{"compound": "TaNb3Zn8", "space_group": "P3m1", "method": "r2SCAN meta-GGA", "width of hyperbolic range [eV]": 0.00, "mean interband ε2 from 800 to 2500 nm": 46}
{"compound": "NiPdB", "space_group": "P21/m", "method": "r2SCAN meta-GGA", "width of hyperbolic range [eV]": 0.00, "mean interband ε2 from 800 to 2500 nm": 32}
{"compound": "Ca2Au8Zn3Ga", "space_group": "C222", "method": "r2SCAN meta-GGA", "width of hyperbolic range [eV]": 0.00, "mean interband ε2 from 800 to 2500 nm": 42}
{"compound": "Ti2FeNi9", "space_group": "No. 123", "method": "r2SCAN meta-GGA", "width of hyperbolic range [eV]": 0.00, "mean interband ε2 from 800 to 2500 nm": 46}
{"compound": "BaCaZn2In2", "space_group": "No. 164", "method": "r2SCAN meta-GGA", "width of hyperbolic range [eV]": 0.00, "mean interband ε2 from 800 to 2500 nm": 23}
{"compound": "Ca2NiIr3Ga4", "space_group": "No. 115", "method": "r2SCAN meta-GGA", "width of hyperbolic range [eV]": 0.00, "mean interband ε2 from 800 to 2500 nm": 44}
{"compound": "CaPdAl", "space_group": "Pbcm", "method": "r2SCAN meta-GGA", "width of hyperbolic range [eV]": 0.00, "mean interband ε2 from 800 to 2500 nm": 34}
{"compound": "Ti4RhCu", "space_group": "Cmmm", "method": "r2SCAN meta-GGA", "width of hyperbolic range [eV]": 0.00, "mean interband ε2 from 800 to 2500 nm": 54}
{"compound": "Y3MgAl8", "space_group": "No. 160", "method": "r2SCAN meta-GGA", "width of hyperbolic range [eV]": 0.00, "mean interband ε2 from 800 to 2500 nm": 45}
{"compound": "La2Pt8Si", "space_group": "No. 38", "method": "r2SCAN meta-GGA", "width of hyperbolic range [eV]": 0.00, "mean interband ε2 from 800 to 2500 nm": 40}
{"compound": "Th2Tl", "space_group": "No. 140", "method": "r2SCAN meta-GGA", "width of hyperbolic range [eV]": 0.00, "mean interband ε2 from 800 to 2500 nm": 55}
{"compound": "CaRh5P2", "space_group": "No. 71", "method": "r2SCAN meta-GGA", "width of hyperbolic range [eV]": 0.00, "mean interband ε2 from 800 to 2500 nm": 42}
{"compound": "La3Sn", "space_group": "No. 139", "method": "r2SCAN meta-GGA", "width of hyperbolic range [eV]": 0.00, "mean interband ε2 from 800 to 2500 nm": 46}
{"compound": "Cu3Au2Ga2", "space_group": "No. 12", "method": "r2SCAN meta-GGA", "width of hyperbolic range [eV]": 0.00, "mean interband ε2 from 800 to 2500 nm": 48}
{"compound": "SrY2Ag2", "space_group": "P4/mbm", "method": "r2SCAN meta-GGA", "width of hyperbolic range [eV]": 0.00, "mean interband ε2 from 800 to 2500 nm": 39}
{"compound": "Ag2ZnSn", "space_group": "P4/mmm", "method": "r2SCAN meta-GGA", "width of hyperbolic range [eV]": 0.00, "mean interband ε2 from 800 to 2500 nm": 23}
{"compound": "MgIr2In4", "space_group": "No. 166", "method": "r2SCAN meta-GGA", "width of hyperbolic range [eV]": 0.00, "mean interband ε2 from 800 to 2500 nm": 34}
{"compound": "CuPtSnS4", "space_group": "No. 74", "method": "r2SCAN meta-GGA", "width of hyperbolic range [eV]": 0.00, "mean interband ε2 from 800 to 2500 nm": 7.2}
{"compound": "SmIr2Si2", "space_group": "No. 129", "method": "r2SCAN meta-GGA", "width of hyperbolic range [eV]": 0.00, "mean interband ε2 from 800 to 2500 nm": 30}
{"compound": "Sr2AuSn", "space_group": "P4/mmm", "method": "r2SCAN meta-GGA", "width of hyperbolic range [eV]": 0.40, "mean interband ε2 from 800 to 2500 nm": 17}
{"compound": "Ni9Ga2Te", "space_group": "No. 123", "method": "r2SCAN meta-GGA", "width of hyperbolic range [eV]": 0.00, "mean interband ε2 from 800 to 2500 nm": 59}
{"compound": "CaRh2Al2", "space_group": "No. 127", "method": "r2SCAN meta-GGA", "width of hyperbolic range [eV]": 0.00, "mean interband ε2 from 800 to 2500 nm": 21}
{"compound": "MgAgAu2Zn2", "space_group": "No. 164", "method": "r2SCAN meta-GGA", "width of hyperbolic range [eV]": 0.00, "mean interband ε2 from 800 to 2500 nm": 43}
{"compound": "MgZn2-type PrOs2", "method": "r2SCAN meta-GGA", "width of hyperbolic range [eV]": 0.00, "mean interband ε2 from 800 to 2500 nm": 54}